First-principles data

According to r²SCAN, KOs2O6 (Fd-3m) has an ε_misfit for the best simple lattice match to SrTiO3(111) without symmetry breaking of 22.55 %.